First-principles data

Q: What does transition-state theory on HSE06-D3(BJ)//r2SCAN+rVV10 with a ωB97M-V cluster correction give for the etch step (*Si)2(*SiH)Si(OCH3) + HF(g) → (*Si)2SiF(OCH3) + *SiH2 (HF breaking the Si-Si dimer bond) on (100) silicon with a 2×1 dimer reconstruction and every dimer atom singly H-terminated (1.18 nm² surface cell) (remark: r2SCAN+rVV10 missed its lab check on barriers)?
A: The common logarithm of the rate in s⁻¹ per empty site for crossing the barrier from the gas at 1 Torr and 25 °C is -18.3, the common logarithm of the rate in s⁻¹ per empty site for crossing the barrier from the gas at 1 Torr and 250 °C is -9.1, the common logarithm of the rate in s⁻¹ per empty site for crossing the barrier from the gas at 1 Torr and 600 °C is -4.1, the log10 of the rate constant in s⁻¹ for reaction from the adsorbed state at 25 °C is -15.1, the log10 of the rate constant in s⁻¹ for reaction from the adsorbed state at 250 °C is -3.2 and the log10 of the rate constant in s⁻¹ for reaction from the adsorbed state at 600 °C is 3.2.

Task: estimate the transition-state theory on HSE06-D3(BJ)//r2SCAN+rVV10 with a CCSD(T) cluster correction result for the etch step (*O)Si(OH)3 + HF(g) → *OH + SiF(OH)3(g) (HF breaking the last Si-O back bond; once the site has reacted with 1 H2O) on α-quartz SiO2(0001) with 9.7 geminal silanols per nm² (1.44 nm² cell) (remark: r2SCAN+rVV10 missed its lab check on barriers).
Answer: common logarithm of the rate in s⁻¹ per empty site for crossing the barrier from the gas at 1 Torr and 25 °C -16.2, common logarithm of the rate in s⁻¹ per empty site for crossing the barrier from the gas at 1 Torr and 250 °C -8.4, common logarithm of the rate in s⁻¹ per empty site for crossing the barrier from the gas at 1 Torr and 600 °C -4.1, log10 of the rate constant in s⁻¹ for reaction from the adsorbed state at 25 °C -9.9 and log10 of the rate constant in s⁻¹ for reaction from the adsorbed state at 250 °C -0.6